Simulation summary

NdCu2Ge2 (I4/mmm) by r²SCAN → bulk modulus 107 GPa
Zr3SiO (Cmcm) by r²SCAN → phonon-limited resistivity at 300 K along the best direction in r2SCAN, with any correction for spin-orbit coupling 22.78 μΩ cm
Rb2InTe2 (P21/c) by a fit to the RPA's screening (on r²SCAN's bands) → inverse range of the screening 1.06 Å⁻¹
Zn3BeO4 (I-42m) by r²SCAN → lattice thermal conductivity in its best direction at 300 K by the Boltzmann equation in r2SCAN 23.68 W/(m K), rise in the lattice thermal conductivity in r2SCAN at 300 K with one isotope of each element 7.7 %
RaCu2O2 (101) (I41/amd) by r²SCAN → surface energy 0.77 J/m2
Y4In2N (I4/mmm), temperature: 300 by Boltzmann equation in r²SCAN → mean width of the phonons, as a share of their frequency, in r2SCAN at 300 K 3.4 %, share of the lattice thermal conductivity that is tunnelling between modes at 300 K by the Boltzmann equation in r2SCAN 3.38 %
Ca4Bi2O (I4/mmm) by strained cells' stresses (r²SCAN) → longitudinal modulus, as AMSET was given it 95 GPa
Mg3ZnO4 (Pm-3m) by r²SCAN+rVV10 → formation energy -2.69 eV/atom
CuInSnSe4 (Imma) by hybrid HSE06, quasi-harmonic to first order → mean linear thermal expansion at 300 K by HSE06 13.6 10⁻⁶/K, mean linear thermal expansion from 300 to 1000 K by HSE06 14.0 10⁻⁶/K, mean Grüneisen parameter at 300 K by HSE06 1.50, thermal pressure coefficient at 300 K by HSE06 2.46 MPa/K
Ag3PSe4 (Pmn21) by r²SCAN → electron-phonon coupling λ with 0.05 holes per atom in r2SCAN 0.365, logarithmic mean energy of the phonons that couple with 0.05 holes per atom in r2SCAN 8.5 meV, superconducting temperature by anisotropic theory with 0.05 holes per atom in r2SCAN 0.2 K, superconducting temperature with 0.05 holes per atom in r2SCAN 0.2 K
Y12Ni6In (Im-3), (100) surface by r²SCAN → work function 3.10 eV
HfS3 (P21/m) by rev-vdW-DF2 → volume 20.4 Å³/atom
Cd4SeS3 (P-43m) by r²SCAN+rVV10 → net magnetic moment 0.00 μB/atom
Sc2CoIn8 (P4/mmm), (101) surface, no spin by r²SCAN → surface energy 0.89 J/m2
Pr2NdSi4 (Immm) by rev-vdW-DF2 → volume 22.6 Å³/atom
Pb2Sb2O7 (Ima2) by Boltzmann equation in the hybrid HSE06 → share of the lattice thermal conductivity that is tunnelling between modes at 300 K by the Boltzmann equation in HSE06 30.00 %, ratio of the best direction's lattice thermal conductivity to the worst's at 300 K by the Boltzmann equation in HSE06 1.26, lattice thermal conductivity in its worst direction at 300 K by the Boltzmann equation in HSE06 1.54 W/(m K), mean width of the phonons, as a share of their frequency, at 300 K by the Boltzmann equation in HSE06 3.10 %, mean lattice thermal conductivity in HSE06 at 300 K 1.7 W/(m K)